With PBE, we obtain for layered perovskite Sr2VO4 a largest site-resolved magnetic moment of 0.65 Bohr magnetons, a μ0M of 0.00 T, an absolute spin polarisation at the Fermi level of 0.0 % and an energy change from FM to the most stable non-FM ordering of -1 meV per magnetic atom.
Calculations on Zr3Cu2Zn4 (space group I41/amd) with r2SCAN yield a largest site-resolved magnetic moment of 0.77 Bohr magnetons, a μ0M of 0.28 T, an absolute spin polarisation at the Fermi level of 17 % and an energy change from FM to the most stable non-FM ordering of 60 meV per magnetic atom.
With r2SCAN, we obtain for Co3Ge (space group Fm-3m) a largest site-resolved magnetic moment of 1.85 Bohr magnetons, a μ0M of 1.15 T, an absolute spin polarisation at the Fermi level of 54 % and an energy change from FM to the most stable non-FM ordering of 115.9 meV per magnetic atom.
Calculations on perovskite CaMnO3 (space group Pnma) with r2SCAN+U yield a largest site-resolved magnetic moment of 2.53 Bohr magnetons, a μ0M of 0.00 T and an energy change from FM to the most stable non-FM ordering of -19.9 meV per magnetic atom. Measurements on it find an ordered moment of 2.75 μB (orthorhombic perovskite, for Mn).